{"compound": "α-Al2O3", "space_group": "R-3c", "system": "rhodium on the aluminum site (Rh_{Al}), charge -3, spin 1/2, about C1 symmetry, nucleus: O with 3 Al at 1.81 to 1.83 Å and 1 Rh at 2.05 Å, 2.05 Å from the atom with the most spin", "method": "r²SCAN on HSE06 geometries", "remark": "this charge is never the stable one", "¹⁷O quadrupolar coupling constant CQ [MHz]": -1.41, "Voronoi atomic spin population ρ [electrons]": 0.037}
{"compound": "HfZrO4", "space_group": "Pc", "system": "Si on Hf's site next to interstitial H, polar orthorhombic phase, Hf and Zr in alternate (001) planes, charge 0, spin 1/2, about C1 symmetry, nucleus: O with 1 Si at 1.64 Å, 1 Hf at 2.21 Å and 1 Zr at 2.22 Å, 1.64 Å from the atom with the most spin", "method": "PBEsol on HSE06 geometries", "remark": "this charge is never the stable one; the sign means little, as η is near 1", "¹⁷O quadrupolar coupling constant CQ [MHz]": -2.69}
{"compound": "monoclinic HfO2", "space_group": "P21/c", "system": "Lu on Hf's site next to S on O's site, charge 0, spin 1/2, on the O site with 3 Hf at a mean 2.08 Å, about C1 symmetry, nucleus: O with 2 Hf at 2.02 to 2.08 Å and 1 Lu at 2.17 Å, 3.06 Å from the atom with the most spin", "method": "r²SCAN on HSE06 geometries", "remark": "this charge is never the stable one", "¹⁷O quadrupolar coupling constant CQ [MHz]": -1.15, "Voronoi atomic spin population ρ [electrons]": 0.022}
{"compound": "tetragonal GeO2", "system": "copper on the germanium site (Cu_{Ge}), charge +1, spin 2, about C2v symmetry, nucleus: O with 3 Ge at 1.89 to 1.90 Å, 3.43 Å from the atom with the most spin, mean of 4 alike", "method": "r²SCAN on HSE06 geometries", "remark": "not a gapped ground state in this method", "¹⁷O quadrupolar coupling constant CQ [MHz]": 7.16, "Voronoi atomic spin population ρ [electrons]": 0.043}
{"compound": "monoclinic ZrO2", "space_group": "P21/c", "system": "Ge on Zr's site next to Nb on Zr's site, charge -2, spin 1/2, about C1 symmetry, nucleus: O with 1 Nb at 2.02 Å and 2 Zr at 2.11 to 2.16 Å, 2.02 Å from the atom with the most spin", "method": "r²SCAN on HSE06 geometries", "remark": "the sign means little, as η is near 1", "¹⁷O quadrupolar coupling constant CQ [MHz]": 1.56}
{"compound": "tetragonal SrTiO3", "space_group": "I4/mcm", "system": "Os on Ti's site, charge -1, spin 1/2, about C4h symmetry, nucleus: O with 1 Ti at 1.85 Å, 1 Os at 2.02 Å and 4 Sr at 2.77 to 2.80 Å, 2.02 Å from the atom with the most spin, mean of 2 alike", "method": "r²SCAN on HSE06 geometries", "remark": "some of the distortion may be the host's own", "¹⁷O quadrupolar coupling constant CQ [MHz]": -2.95, "Voronoi atomic spin population ρ [electrons]": 0.009}
{"compound": "MgO", "space_group": "Fm-3m", "system": "F on O's site next to Sc on Mg's site, charge 0, spin 1, about Cs symmetry, nucleus: O with 6 Mg at 2.10 to 2.13 Å, 4.56 Å from the atom with the most spin, mean of 2 alike", "method": "r²SCAN on HSE06 geometries", "remark": "the ground state is unsure", "¹⁷O quadrupolar coupling constant CQ [MHz]": 0.36, "Voronoi atomic spin population ρ [electrons]": 0.010}
{"compound": "monoclinic Ga2O3", "system": "iron–fluorine complex (Fe_{Ga}–F_{O}), charge 0, spin 2, on the O site with 3 Ga at a mean 1.91 Å and the Ga site with 6 O at a mean 2.00 Å, about C1 symmetry, nucleus: O with 3 Ga at 1.86 to 2.01 Å and 1 Fe at 2.19 Å, 2.19 Å from the atom with the most spin, mean of 2 alike", "method": "r²SCAN on HSE06 geometries", "remark": "the sign means little, as η is near 1", "¹⁷O quadrupolar coupling constant CQ [MHz]": -3.00}
{"compound": "HfSiO4", "space_group": "I4_1/amd", "system": "vacancy–phosphorus complex (V_{Si}–P_{Si}), charge 0, spin 1/2, about C1 symmetry, nucleus: O with 2 Hf at 1.94 to 1.97 Å, 2.5 Å from the atom with the most spin", "method": "DD-PBE0 on HSE06 geometries", "remark": "the sign means little, as η is near 1", "¹⁷O quadrupolar coupling constant CQ [MHz]": -0.79}
{"compound": "zircon-type ZrSiO4", "system": "nitrogen–fluorine complex (N_{O}–F_{O}), charge -1, spin 1/2, about Cs symmetry, nucleus: O with 1 Si at 1.61 Å and 2 Zr at 2.19 to 2.21 Å, 2.21 Å from the atom with the most spin, mean of 2 alike", "method": "DD-PBE0 on HSE06 geometries", "remark": "this charge is never the stable one; the sign means little, as η is near 1", "¹⁷O quadrupolar coupling constant CQ [MHz]": -2.75}
{"compound": "α-quartz SiO2", "space_group": "P3221", "system": "Tc on Si's site, charge +1, spin 1, about C2 symmetry, nucleus: O with 2 Si at 1.60 to 1.62 Å, 4.1 Å from the atom with the most spin, mean of 2 alike", "method": "r²SCAN on HSE06 geometries", "¹⁷O quadrupolar coupling constant CQ [MHz]": -4.99, "Voronoi atomic spin population ρ [electrons]": 0.003}
{"compound": "rutile SnO2", "system": "zinc–niobium complex (Zn_{Sn}–Nb_{Sn}), charge 0, spin 1/2, about Cs symmetry, nucleus: O with 2 Sn at 2.14 to 2.17 Å and 1 Zn at 2.27 Å, with the most spin", "method": "r²SCAN on HSE06 geometries", "¹⁷O quadrupolar coupling constant CQ [MHz]": -11.4, "Voronoi atomic spin population ρ [electrons]": 0.798}
{"compound": "rutile TiO2", "space_group": "P42/mnm", "system": "Tc on Ti's site, charge +2, spin 1/2, about C2 symmetry, nucleus: O with 3 Ti at 1.93 to 1.97 Å, 5.45 Å from the atom with the most spin, mean of 4 alike", "method": "r²SCAN on HSE06 geometries", "¹⁷O quadrupolar coupling constant CQ [MHz]": 1.36, "Voronoi atomic spin population ρ [electrons]": 0.001}
{"compound": "hexagonal La2O3", "system": "vacancy–germanium complex (V_{O}–Ge_{La}), charge 0, spin 1/2, on the O site with 4 La at a mean 2.39 Å, about Cs symmetry, nucleus: O with 4 La at 2.32 to 2.57 Å, part of the defect, 3.39 Å from the atom with the most spin", "method": "r²SCAN on HSE06 geometries", "remark": "this charge is never the stable one", "¹⁷O quadrupolar coupling constant CQ [MHz]": -1.36, "Voronoi atomic spin population ρ [electrons]": 0.026}
{"compound": "ZnO", "system": "vacancy–silver complex (V_{Zn}–Ag_{Zn}), charge -2, spin 1/2, about Cs symmetry, nucleus: O with 4 Zn at 1.95 to 1.98 Å, 4.75 Å from the atom with the most spin, mean of 2 alike", "method": "PBEsol on HSE06 geometries", "¹⁷O quadrupolar coupling constant CQ [MHz]": 0.49, "Voronoi atomic spin population ρ [electrons]": 0.010}